Fe₃Rh₄Ge in No. 123, under an applied pressure of 8 GPa by r2SCAN meta-GGA => net magnetic moment 1.58 μB per atom